DFT results

r2SCAN+D3(BJ) run on SeO2 (Cc) (remark: doubtful) finished: me* = 1.51 m₀